First-principles data

* rhombohedral Sb₆O₈S [R-3]: optPBE-vdW volume 17.9 Å³/atom